DFT results

D022 tantalum trialuminide [I4/mmm, no. 139] by DFT (r2SCAN) -> bandwidth of hyperbolic dispersion 0.00 eV, chroma in the L*a*b* color space 3, L* colour parameter 78, a* 1, CIELAB b* -3, lowest plasma energy Ep over electric-field directions 1.93 eV
Pd2Tl [P6_3/mmc, no. 194] by DFT (r2SCAN) -> bandwidth of hyperbolic dispersion 0.00 eV, chroma in the L*a*b* color space 7, L* colour parameter 80, a* -1, CIELAB b* 7, lowest plasma energy Ep over electric-field directions 3.78 eV